Simulation summary

gas-phase dissociative ionization e⁻ + InMe(NMe2)2 → In(NMe2)2⁺ + CH3 + 2 e⁻ / B2GP-PLYP-D3(BJ)//ωB97X-D3(BJ) (remark: not checked against measurements; a ground state's spin is unsure) / thermochemical threshold Eth(0 K): 8.92 eV
Zr(NH2)⁻ formation by electron attachment to gas-phase ZrF(NH2) with loss of a neutral fluorine atom / ωB97M-V//ωB97X-D3(BJ) (remark: not checked against measurements; a ground state's spin is unsure) / thermochemical threshold Eth(0 K): 6.16 eV
dissociative electron attachment to gas-phase Te(CF3) giving CF3⁻ and Te / CCSD(T)//ωB97X-D3(BJ) (remark: not checked against measurements) / thermochemical threshold Eth(0 K): 0.34 eV
the gas-phase ion-pair formation e⁻ + TeO2Br → TeO2⁺ + Br⁻ + e⁻ / PBE0-D3(BJ)//ωB97X-D3(BJ) (remark: not checked against measurements) / thermochemical threshold Eth(0 K): 8.39 eV
gas-phase dissociative electron attachment e⁻ + WCl5(NEtMe) → WCl5⁻ + NEtMe / ωB97M-V//ωB97X-D3(BJ) (remark: not checked against measurements; far from the other functionals) / thermochemical threshold Eth(0 K): -1.65 eV
gas-phase electron–SeOF collision process yielding the SeF⁺ fragment ion, a neutral O atom and 2 free electrons / B2GP-PLYP-D3(BJ)//ωB97X-D3(BJ) (remark: not checked against measurements) / thermochemical threshold Eth(0 K): 14.04 eV
gas-phase dissociative ionization e⁻ + SnMe3I → SnMe2I⁺ + CH3 + 2 e⁻ / CCSD(T)//ωB97X-D3(BJ) (remark: not checked against measurements) / thermochemical threshold Eth(0 K): 9.73 eV
gas-phase dissociative ionization e⁻ + RhCp(CO)(SMe2) → RhCp(SMe2)⁺ + CO + 2 e⁻ / B2GP-PLYP-D3(BJ)//ωB97X-D3(BJ) (remark: not checked against measurements) / thermochemical threshold Eth(0 K): 8.46 eV